Calculated properties

GGA-PBEsol run on Rb₂K₂AgAuP₂ in Pm, No. 6, +1.5% (010) biaxial strain finished: total energy per atom referenced to zero strain = 1.772 meV per atom, mean in-plane normal stress in the tension-positive convention = 0.661 GPa
GGA-PBEsol run on TiMnFePt in F4̄3m, No. 216, +2.25% (001) biaxial strain finished: density = 10.78 g/cm³, mean NN distance = 2.607 Å, min. Pt–1NN distance = 2.607 Å, longest Pt–X distance (X = first-shell neighbor) = 2.607 Å, strain perpendicular to the (001) plane = -2.827 %